Simulation summary

MgHg$_{2}$Cd$_{2}$Te$_{5}$ in Cm, No. 8
functional: r2SCAN
compression modulus: 39 GPa

TmCoC in P42/mmc
functional: r²SCAN+rVV10
compression modulus: 148 GPa

MgZnTeSe in R3m, No. 160
functional: r²SCAN+rVV10
compression modulus: 51 GPa

Sc$_{3}$ZrCu$_{2}$ in Fd$\bar{3}$m, No. 227
functional: r²SCAN+rVV10
compression modulus: 92 GPa

YCu$_{4}$Si$_{2}$ in Cmmm, No. 65
functional: r2SCAN
compression modulus: 131 GPa

AgMg2AlSe4 in I-42m
functional: r²SCAN+rVV10
compression modulus: 55 GPa

MnCr(PO$_{4}$)$_{2}$ in P2$_{1}$/m, No. 11
functional: r²SCAN+U
compression modulus: 75 GPa

Fe$_{5}$Co$_{4}$ in I4/mmm, No. 139
functional: r2SCAN
compression modulus: 199 GPa

Sc4IrTe in Pnma
functional: r²SCAN+rVV10
compression modulus: 81 GPa

Ba$_{3}$Sn$_{2}$ in P4$_{3}$2$_{1}$2, No. 96
functional: r2SCAN
compression modulus: 28 GPa

CrTiO$_{4}$ in I4$_{1}$/amd, No. 141
functional: r²SCAN+U
compression modulus: 273 GPa

Y5SnTe4 in I4/m
functional: r2SCAN
compression modulus: 63 GPa